{"formula": "Tm2S3", "sg": "P21/m", "case": "Pd on Tm's site", "xc": "r2SCAN, against HSE06's band edges", "remark": "4f levels left out", "acceptor ionization energy ΔE_A from the valence band edge [eV]": 0.49, "deepest defect transition level, from the nearer of the VBM and CBM [eV]": 0.49}
{"formula": "Mg2HgSe3", "sg": "Cc", "case": "Cu on Hg's site", "xc": "r2SCAN+rVV10, against HSE06's band edges", "acceptor ionization energy ΔE_A from the valence band edge [eV]": 1.44, "deepest defect transition level, from the nearer of the VBM and CBM [eV]": 0.76, "defect emission peak energy [eV]": 0.51, "classical barrier for nonradiative carrier capture [eV]": 0.26}